Computed values

H-terminated 4H-SiC(0001) with bilayer steps, reaction SiH3(g) + H* → SiH4(g) (abstraction by a radical) at a surface C atom at a step's edge, A = 2.62 nm² per surface cell by r2SCAN+rVV10 (remark: not checked against measurements) => E_ads before reaction (negative = bound) -0.21 eV, net reaction energy including product desorption, from separated reactants to separated products 0.42 eV, product-complex energy relative to the separated reactants (products adsorbed, not yet desorbed) 0.22 eV, E_des of the gaseous product 0.20 eV
(101) surface of α-cristobalite SiO2 with a single-silanol density of 4.9 nm⁻², etch step (*O)3SiBr + H2O(g) → (*O)3Si(OH) + HBr(g) (H2O replacing Br), simulation cell of 1.63 nm² by rev-vdW-DF2//r2SCAN+rVV10 (remark: not checked against measurements) => adsorption energy E_ads before reaction (negative = exothermic) -0.59 eV, reaction energy ΔEr (free reactants → free products) -0.23 eV, adsorbed product complex energy with respect to the isolated reactants -0.60 eV, desorption energy of the gas-phase product 0.37 eV
otherwise H-passivated Si(001)-2×1 surface, reaction PH3(g) → PH2* + H* (dissociative adsorption) at the two atoms of one dimer (bare Ge and bare Ge), A = 2.36 nm² per surface cell by ωB97M-V//r2SCAN+rVV10 with a CCSD(T) cluster correction (remark: not checked against measurements) => E_ads before reaction (negative = bound) -0.96 eV, reaction energy ΔE, separated reactants → product -1.90 eV
amorphous Si3N4 with 4.3 NH2 and 4.3 NH per nm², reaction N-H* + HfCl4 → N-HfCl3* + HCl (first ligand exchange), A = 1.16 nm² per surface cell by HSE06-D3(BJ)//r2SCAN+rVV10 (remark: not checked against measurements; one patch of a glass that a learned potential made) => E_ads before reaction (negative = bound) -2.35 eV
Si(100)-(2×1), with one H on each dimer atom, etch step (*Si)Si(OH)3 + H2O2(g) → *Si(OH) + Si(OH)4(g) (H2O2 breaking the last Si-Si back bond; once the site has reacted with 2 H2O), 1.18 nm² cell by ωB97M-V//r2SCAN+rVV10 (remark: not checked against measurements) => E_ads before reaction (negative = bound) -0.46 eV, reaction energy ΔE = E(separated products) − E(separated reactants) -5.17 eV, final-state energy before desorption, relative to the separated reactants -5.85 eV, desorption energy (E_des) of the gas-phase product 0.67 eV
otherwise adsorbate-free AlN(10-10) surface, reaction NH3(g) + H* → NH2* + H2(g) (exchange with a surface group; the molecule's H atom bonds to the surface group's H atom, and the rest of the molecule stays on the surface) at a surface Al atom, A = 1.23 nm² per surface cell by ωB97M-V//r2SCAN+rVV10 (remark: not checked against measurements) => E_ads before reaction (negative = bound) -2.05 eV, net reaction energy including product desorption, from separated reactants to separated products -0.77 eV, product-complex energy relative to the separated reactants (products adsorbed, not yet desorbed) -1.05 eV, E_des of the gaseous product 0.28 eV
Cl-terminated Ge(001)-(2×1), reaction P(SiH3)3(g) + Cl* → P(SiH3)2* + SiH3Cl(g) (exchange with a surface group; the two bonds swap partners) at a surface Ge atom, A = 2.56 nm² per surface cell by RPBE//r2SCAN+rVV10 (remark: not checked against measurements) => E_ads before reaction (negative = bound) 0.74 eV, net reaction energy including product desorption, from separated reactants to separated products 0.47 eV, product-complex energy relative to the separated reactants (products adsorbed, not yet desorbed) 1.53 eV, E_des of the gaseous product -1.06 eV
hydroxylated monoclinic-phase ZrO2 (001), bridging OH site density 7.5 per nm², reaction O-H* + AlMe2(OiPr) → O-AlMe(OiPr)* + CH4 (first ligand exchange), A = 1.07 nm² per surface cell by RPBE//r2SCAN+rVV10 (remark: not checked against measurements) => E_ads before reaction (negative = bound) -0.64 eV, net reaction energy including product desorption, from separated reactants to separated products -1.44 eV, energy of reaction from isolated reactants to isolated products, at the best site identified -2.55 eV, product-complex energy relative to the separated reactants (products adsorbed, not yet desorbed) -1.35 eV, E_des of the gaseous product -0.08 eV
otherwise clean GaN(11-20), reaction NH3(g) + C2H5* → NH2* + C2H6(g) (exchange with a surface group; the molecule's H atom bonds to the surface group's C atom, and the rest of the molecule stays on the surface) at a surface Ga atom, a neighbouring N bears H, 1.14 nm² cell by ωB97M-V//r2SCAN+rVV10 (remark: not checked against measurements) => E_ads before reaction (negative = bound) -1.43 eV, net reaction energy including product desorption, from separated reactants to separated products -0.44 eV, product-complex energy relative to the separated reactants (products adsorbed, not yet desorbed) -0.86 eV, E_des of the gaseous product 0.42 eV
fluorinated β-Ga2O3(010), θ(F) = 11.6 nm⁻², ligand transfer F* + BCl3 → Cl* + BFCl2, which hands Cl to a top Ga atom (originally bonded to 3 F and 2 O; already with 2 Cl in place of as many F), surface area of 1.37 nm² per cell by RPBE//r2SCAN+rVV10 (remark: not checked against measurements; the surface is metastable, as it has a lower form) => E_ads before reaction (negative = bound) 0.20 eV
Si(001) 2×1 surface, H-terminated away from the reaction site, with one Sn atom immediately beneath the site, reaction SiH2Cl2(g) → SiH2Cl* + Cl* (dissociative adsorption) at the two atoms of one dimer (bare Si and bare Si), A = 2.36 nm² per surface cell by rev-vdW-DF2//r2SCAN+rVV10 (remark: not checked against measurements) => E_ads before reaction (negative = bound) -0.40 eV, reaction energy ΔE, separated reactants → product -2.17 eV
clean AlAs (110) facet, reaction AsH3(g) → AsH2* + H* (dissociative adsorption; AsH2 goes to the Al atom and H to the As atom) at two bonded surface atoms (bare Al and bare As), A = 1.36 nm² per surface cell by r2SCAN+rVV10 (remark: not checked against measurements) => E_ads before reaction (negative = bound) -0.82 eV, reaction energy ΔE, separated reactants → product -0.26 eV, E(product, best site found) − E(separated reactants) -0.82 eV
hydroxylated α-Al2O3 substrate, (0001) face, bridging OH site density 15.3 nm⁻², reaction O-H* + WCl5 → O-WCl4* + HCl (first ligand exchange), A = 1.37 nm² per surface cell by HSE06-D3(BJ)//r2SCAN+rVV10 (remark: not checked against measurements) => E_ads before reaction (negative = bound) -1.78 eV, net reaction energy including product desorption, from separated reactants to separated products -1.60 eV